Simulation summary

compound & case & theory & remark & result \\
\hline
Ba-doped polar orthorhombic HfO2 (Pca2₁) with Ba on 3.12% of cation sites and charge-compensating vacancies on 1.56% of O sites & uniform switching with polar-spacer interchange, (001) film, ε_biax = -1%, one quasirandom Hf31BaO63 cell & DFT-LDA & not checked against measurements & polarization reversal barrier 89.0 meV per formula unit; energy of the switched state referenced to the as-built state, dopants staying on the same sites 35.8 meV per formula unit; half the switched polarization along c 55.0 μC/cm² \\
orthorhombic Pca2_1 ZrO2 with La and Ge on 6.25% and 3.12% of the cation sites and compensating V_O on 1.56% of the O sites & stress-free, single Zr29La2GeO63 special quasirandom structure, collective polarization reversal through the nonpolar tetragonal intermediate & r2SCAN meta-GGA & not checked against measurements; probably an upper bound & polarization reversal barrier 25.6 meV per formula unit \\
wurtzite AlN with Sc on 41.7% of the cation sites & (0001) film at -3% biaxial strain, one quasi-random Al28Sc20N48 cell, uniform polarization reversal through the layered hexagonal structure & r2SCAN meta-GGA & not checked against measurements & polarization reversal barrier 417.3 meV per formula unit; energy of the switched state referenced to the as-built state, dopants staying on the same sites -2.5 meV per formula unit \\
Gd-doped polar orthorhombic Hf0.5Zr0.5O2 (Pca2₁) with Gd on 6.25% of cation sites and charge-compensating vacancies on 1.56% of O sites & ε = +2% (biaxial), (111) film, Hf15Zr15Gd2O63 SQS supercell, uniform P reversal along the tetragonal-mediated path & r²SCAN+rVV10 & not checked against measurements; the tetragonal structure is distorted & polarization reversal barrier 35.3 meV per formula unit; energy of the switched state referenced to the as-built state, dopants staying on the same sites 14.9 meV per formula unit; half the switched polarization along c 43.2 μC/cm²; spontaneous polarization in the film thickness direction 24.5 μC/cm² \\
Pca21-phase ZrO2 containing Ce on 12.5% of the cation sites, the dopants grouped on adjacent sites & zero stress, Zr28Ce4O64 supercell, homogeneous polarization switching via the tetragonal phase & DFT-LDA & not checked against measurements & polarization reversal barrier 14.4 meV per formula unit; energy of the switched state referenced to the as-built state, dopants staying on the same sites 0.0 meV per formula unit; half the switched polarization along c 48.4 μC/cm² \\
Gd-doped wurtzite AlN with Gd on 16.7% of cation sites & (0001) film with εxx = εyy = +2% in the film plane, one Al40Gd8N48 SQS supercell, all dipoles reversed together via the layered hexagonal structure & HSE06 on r²SCAN+rVV10 geometries & not checked against measurements & polarization reversal barrier 308.8 meV per formula unit \\
Lu-doped wurtzite GaN with Lu on 16.7% of cation sites & (0001) film with εxx = εyy = +1% in the film plane, one Ga40Lu8N48 SQS supercell, all dipoles reversed together via the layered hexagonal structure & DFT-LDA & not checked against measurements & polarization reversal barrier 400.4 meV per formula unit; energy of the switched state referenced to the as-built state, dopants staying on the same sites 1.1 meV per formula unit; half the switched polarization along c 121.0 μC/cm² \\
polar orthorhombic (Pca21) ZrO2 & (001)-oriented layer strained biaxially by +1%, whole-crystal polarization flip in which oxygen goes through the planes of metal atoms, by way of Pbcm & DFT-LDA & not checked against measurements & polarization reversal barrier 129.6 meV per formula unit; half the switched polarization along c 66.7 μC/cm² \\